{"formula": "Zn-Si co-doped wurtzite AlN with 8.33% Zn and 8.33% Si on the cation sites", "case": "(0001) layer under equibiaxial strain of -3%, one Al40Zn4Si4N48 special quasi-random cell, domain-wall-free polarity inversion through the h-BN-like layered structure", "xc": "DFT-PBEsol", "remark": "the same calculation in r2SCAN+rVV10 missed its lab check; real films switch at far lower fields", "intrinsic coercive field from the maximum slope of the switching path, forward [MV/cm]": 51.4, "intrinsic E_c from the steepest slope of the path (backward) [MV/cm]": 52.3}
{"formula": "HfO2 (polar orthorhombic Pca2₁) doped with Sm on 6.25% of the cation sublattice and charge-balanced by vacancies on 1.56% of O sites", "case": "zero stress, single Hf30Sm2O63 SQS, homogeneous polarization switching via Pbcm, O ions crossing the cation planes", "xc": "DFT-PBEsol", "remark": "the same calculation in r2SCAN+rVV10 missed its lab check; real films switch at far lower fields", "intrinsic coercive field from the maximum slope of the switching path, forward [MV/cm]": 18.3, "intrinsic E_c from the steepest slope of the path (backward) [MV/cm]": 18.3}
{"formula": "polar orthorhombic (Pca21) ZrO2 with 12.5% Ce on the cation sites, the dopants clustered on neighbouring sites", "case": "stress-free Zr28Ce4O64 supercell, uniform polarization switching through the Pbcm phase, oxygen passing through the cation planes", "xc": "DFT (LDA)", "remark": "the same calculation in r2SCAN+rVV10 missed its lab check; real films switch at far lower fields", "intrinsic coercive field from the maximum slope of the switching path, forward [MV/cm]": 14.2, "intrinsic E_c from the steepest slope of the path (backward) [MV/cm]": 14.2}
{"formula": "Y-doped wurtzite AlN with Y on 50% of cation sites", "case": "zero pressure, single Al24Y24N48 SQS realization, uniform (no nucleation or domain walls) switching through the layered hexagonal structure", "xc": "DFT (LDA)", "remark": "the same calculation in r2SCAN+rVV10 missed its lab check; real films switch at far lower fields", "intrinsic coercive field from the maximum slope of the switching path, forward [MV/cm]": 12.6, "intrinsic E_c from the steepest slope of the path (backward) [MV/cm]": 12.9}
{"formula": "Y-doped wurtzite Ga0.75Sc0.25N with Y on 16.7% of cation sites", "case": "zero pressure, single Ga28Sc12Y8N48 SQS realization, uniform (no nucleation or domain walls) switching through the layered hexagonal structure", "xc": "DFT (LDA)", "remark": "the same calculation in r2SCAN+rVV10 missed its lab check; real films switch at far lower fields", "intrinsic coercive field from the maximum slope of the switching path, forward [MV/cm]": 14.7, "intrinsic E_c from the steepest slope of the path (backward) [MV/cm]": 15.6}
{"formula": "Hf0.5Zr0.5O2 (polar orthorhombic Pca2₁) doped with Lu on 6.25% of the cation sublattice and charge-balanced by vacancies on 1.56% of O sites", "case": "zero stress, one Hf15Zr15Lu2O63 SQS supercell, coherent switching path through the t-phase", "xc": "DFT (LDA)", "remark": "the same calculation in r2SCAN+rVV10 missed its lab check; real films switch at far lower fields", "intrinsic coercive field from the maximum slope of the switching path, forward [MV/cm]": 10.1, "intrinsic E_c from the steepest slope of the path (backward) [MV/cm]": 9.2}
{"formula": "HfO2 (polar orthorhombic Pca2₁) doped with Al on 6.25% of the cation sublattice and charge-balanced by vacancies on 1.56% of O sites", "case": "fully relaxed at zero stress, one Hf30Al2O63 special quasirandom structure, uniform switching path that exchanges the polar and spacer layers", "xc": "DFT-r2SCAN", "remark": "the same calculation in r2SCAN+rVV10 missed its lab check; another path to the same state is lower; real films switch at far lower fields", "intrinsic coercive field from the maximum slope of the switching path, forward [MV/cm]": 13.3, "intrinsic E_c from the steepest slope of the path (backward) [MV/cm]": 8.0}
{"formula": "Hf0.5Zr0.5O2 (polar orthorhombic Pca2₁) doped with Sc on 6.25% of the cation sublattice and charge-balanced by vacancies on 1.56% of O sites", "case": "(001)-oriented film at -3% epitaxial strain, biaxial, one Hf15Zr15Sc2O63 special quasirandom structure, uniform switching through the t-phase", "xc": "DFT-r2SCAN", "remark": "the same calculation in r2SCAN+rVV10 missed its lab check; real films switch at far lower fields", "intrinsic coercive field from the maximum slope of the switching path, forward [MV/cm]": 11.9, "intrinsic E_c from the steepest slope of the path (backward) [MV/cm]": 11.5}
{"formula": "polar orthorhombic (Pca2_1) ZrO2, La on 6.25% of cation sites, Si on 3.12% of cation sites, compensating O vacancies on 1.56% of O sites", "case": "zero stress, one Zr29La2SiO63 SQS supercell, coherent switching path through the t-phase", "xc": "DFT-r2SCAN", "remark": "the same calculation in r2SCAN+rVV10 missed its lab check; probably an upper bound; real films switch at far lower fields", "intrinsic coercive field from the maximum slope of the switching path, forward [MV/cm]": 8.0, "intrinsic E_c from the steepest slope of the path (backward) [MV/cm]": 5.5}
{"formula": "polar o-HfO2 co-doped with cation-site Al (12.5%) and anion-site F (6.25%)", "case": "zero stress, one Hf28Al4O60F4 SQS supercell, coherent switching path through the t-phase", "xc": "DFT-PBEsol", "remark": "the same calculation in r2SCAN+rVV10 missed its lab check; a more distorted form of the stress-free polar phase is lower; the tetragonal structure is distorted; real films switch at far lower fields", "intrinsic coercive field from the maximum slope of the switching path, forward [MV/cm]": 11.9, "intrinsic E_c from the steepest slope of the path (backward) [MV/cm]": 11.9}
{"formula": "polar orthorhombic (Pca21) Hf0.5Zr0.5O2 with Fe on 6.25% of the cation sites and compensating vacancies on 1.56% of the O sites", "case": "stress-free, one quasi-random Hf15Zr15Fe2O63 cell, uniform polarization reversal with the polar and spacer layers swapping roles", "xc": "r2SCAN+rVV10", "remark": "this method missed its lab check; another path to the same state is lower; real films switch at far lower fields", "intrinsic coercive field from the maximum slope of the switching path, forward [MV/cm]": 15.1, "intrinsic E_c from the steepest slope of the path (backward) [MV/cm]": 13.2}
{"formula": "La-doped wurtzite GaN with La on 16.7% of cation sites", "case": "zero pressure, single Ga40La8N48 SQS realization, uniform (no nucleation or domain walls) switching through the layered hexagonal structure", "xc": "DFT-PBEsol", "remark": "the same calculation in r2SCAN+rVV10 missed its lab check; real films switch at far lower fields", "intrinsic coercive field from the maximum slope of the switching path, forward [MV/cm]": 31.2, "intrinsic E_c from the steepest slope of the path (backward) [MV/cm]": 30.1}
{"formula": "HfO2 in the polar orthorhombic Pca2₁ phase with Al on 12.5% of the cation sublattice, layered by filling adjacent cation planes ⊥ b in turn, and charge-compensating vacancies on 3.12% of O sites", "case": "stress-free Hf28Al4O62 supercell, uniform polarization switching through the Pbcm phase, oxygen passing through the cation planes", "xc": "DFT-PBEsol", "remark": "the same calculation in r2SCAN+rVV10 missed its lab check; real films switch at far lower fields", "intrinsic coercive field from the maximum slope of the switching path, forward [MV/cm]": 17.8, "intrinsic E_c from the steepest slope of the path (backward) [MV/cm]": 27.8}
{"formula": "polar orthorhombic (Pca21) ZrO2 with Y on 6.25% of the cation sites and Nb on 6.25% of the cation sites", "case": "(001)-oriented film at -2% epitaxial strain, biaxial, one Zr28Y2Nb2O64 special quasirandom structure, uniform switching through the t-phase", "xc": "DFT-PBEsol", "remark": "the same calculation in r2SCAN+rVV10 missed its lab check; real films switch at far lower fields", "intrinsic coercive field from the maximum slope of the switching path, forward [MV/cm]": 9.5, "intrinsic E_c from the steepest slope of the path (backward) [MV/cm]": 9.5}
{"formula": "polar o-ZrO2 co-doped with cation-site Gd (6.25%) and anion-site F (3.12%)", "case": "zero stress, one Zr30Gd2O62F2 SQS supercell, coherent switching path through the t-phase", "xc": "DFT-r2SCAN", "remark": "the same calculation in r2SCAN+rVV10 missed its lab check; real films switch at far lower fields", "intrinsic coercive field from the maximum slope of the switching path, forward [MV/cm]": 8.7, "intrinsic E_c from the steepest slope of the path (backward) [MV/cm]": 8.4}
{"formula": "HfO2 (polar orthorhombic Pca2₁) doped with Mn on 6.25% of the cation sublattice and charge-balanced by vacancies on 3.12% of O sites", "case": "zero stress, single Hf30Mn2O62 SQS, homogeneous polarization switching via Pbcm, O ions crossing the cation planes", "xc": "DFT-PBEsol", "remark": "the same calculation in r2SCAN+rVV10 missed its lab check; real films switch at far lower fields", "intrinsic coercive field from the maximum slope of the switching path, forward [MV/cm]": 17.6, "intrinsic E_c from the steepest slope of the path (backward) [MV/cm]": 17.6}